MAX-phase Ti2GaC, Fe_Ga, 1 out of 8
functional: DFT-HSE06
remark: doubtful
total spin magnetic moment of the cell: 1.817 Bohr magnetons

SnGeC2 in P-4m2
functional: evGW@r2SCAN
calculated VBM–CBM gap: 1.76 eV

FeRhS4 in P21/c, (010) surface, 5.5 Å film
functional: DFT-HSE06
calculated VBM–CBM gap: 0.00 eV

Cu-Zn-Al compound Cu6Zn5Al in #65
functional: HSE12s
density of states N(E) averaged over approximately EF ± 0.4 eV: 0.190 states/eV per atom

NbMoSi in P-62m
functional: rMGGAC
density of states N(E) averaged over approximately EF ± 0.4 eV: 0.394 states/eV per atom

Ta-Al-Co compound TaAlCo4 in #216
functional: DFT-r2SCAN
a: 6.572 Å
D_calc: 10.38 g/cm³
average nearest-neighbor distance ⟨dNN⟩: 2.442 Å
mean interatomic distance between cobalt and its 6 nearest neighbouring atoms: 2.324 Å

RaAg2SnS4 in I222, (010) surface, 14.5 Å film
functional: SCAN+rVV10
electron affinity χ: 4.22 eV

Sc-Hf-Ag compound ScHfAg in #62, (0 0 1)-oriented surface, t_film = 6.0 Å
functional: DFT-PBEsol
density of states N(E) averaged over approximately EF ± 0.2 eV: 2.075 states/eV per atom

Fr2AgSbCl6 in Fm-3m
functional: DD-RSH-CAM
calculated maximum gap around the Fermi energy: 3.350 eV
calculated HOMO-LUMO energy gap ΔEHL: 3.350 eV

Nb-Ta-Mo compound NbTa4Mo in #2
functional: BLYP
calculated VBM–CBM gap: 0.00 eV

Y3RhIn2Al3 in P-62m, (10-10) surface, 12.3 Å film
functional: DFT-HSE06
calculated VBM–CBM gap: 0.00 eV

In2NP in #156, Te_P (site 1 of 2), 1 out of 8
functional: DFT-HSE06
remark: doubtful: it includes the strain energy of another functional's geometry
substitution energy: 0.44 eV

zirconium zinc nitride Zr2ZnN in #63, (0 0 1)-oriented surface, t_film = 4.4 Å
functional: DFT-PBEsol
work function: 3.30 eV

NiAl (nickel monoaluminide) in #141, Cu_Ni, 1 out of 18
functional: DFT-r2SCAN
a: 3.481 Å
c lattice constant: 7.877 Å
average distance from the dopant site to its 12 nearest neighbors: 2.588 Å
ΔV_atom/V_atom: 0.468 %

InGa2Al3P6 in C2, (100) surface, 5.9 Å film
functional: DFT (LDA)
remark: doubtful: it includes the strain energy of another functional's geometry
surface formation energy: 1.07 J/m^2

tungsten phosphide W2P3 in #12, (1 0 0)-oriented surface, t_film = 10.4 Å
functional: EV93
work function: 4.95 eV